First-principles data

Compound & Space group & Case & Functional & Number of unpaired electrons per defect of charge +2 & Number of unpaired electrons per defect of charge +1 & Number of unpaired electrons per defect of charge 0 \\
\hline
Li$_8$N$_2$Te & I4$_1$md, No. 109 & Eu dopant on a Li site (Eu$_{\mathrm{Li}}$), site 8b at 0 0.15 0.18 & r2SCAN with HSE06 band edges & 6 & 7 & 8 \\